First-principles data

* ZrIn$_{3}$ (Pm-3m): r²SCAN calculated electronic band gap 0.00 eV
* NaPtH2 (R-3m): r²SCAN calculated electronic band gap 0.00 eV
* cadmium cyanamide (CdCN$_{2}$) (R-3m): DD-r2SCANH with spin-orbit coupling calculated electronic band gap 4.52 eV
* scandium oxyfluoride (ScOF) (I4/mmm): HSE calculated electronic band gap 5.31 eV
* Y(SeO$_{3}$)F (P2$_{1}$/m): HSE calculated electronic band gap 5.61 eV
* Ba$_{3}$N$_{2}$H$_{4}$ (R-3m): r2SCAN+rVV10 calculated electronic band gap 1.78 eV
* Y$_{2}$Ti$_{3}$MoO$_{12}$ (P-1): HSE calculated electronic band gap 3.95 eV
* elpasolite Cs2KBiF6: HSE calculated electronic band gap 6.29 eV
* Cd$_{2}$SeCl$_{2}$ (P-3m1): G0W0 with spin-orbit coupling calculated electronic band gap 2.54 eV
* BaPd3Ga2 (P6/mmm): r²SCAN calculated electronic band gap 0.00 eV
* LiTcSn4 (I4/mcm): r2SCAN+rVV10 calculated electronic band gap 0.00 eV
* Y$_{2}$Ag$_{2}$Cd (I4/mmm): GGA-PBE calculated electronic band gap 0.00 eV